crystal & symmetry & theory & G [GPa] & tensile modulus [GPa] \\
\hline
monoclinic VNi$_3$ & P2$_1$/m & r2SCAN & 101 & 265 \\
orthorhombic SrLu$_2$S$_4$ & Cmcm & r²SCAN+rVV10 & 40 & 102 \\
triclinic Ba$_8$Pd$_8$O$_{23}$ & P$\bar{1}$ & r²SCAN+U & 35 & 91 \\
tetragonal CoGe$_2$O$_6$ & P4$_2$/mnm & r²SCAN+U & 137 & 348 \\
rhombohedral GaThO & R$\bar{3}$m & PBEsol & 52 & 135 \\
tetragonal NbB & I4$_1$/amd & r2SCAN & 201 & 485 \\
Mn4AlB5 & Cmcm & r2SCAN & 149 & 339 \\
PdPtGaAl & P21 & r2SCAN & 73 & 192 \\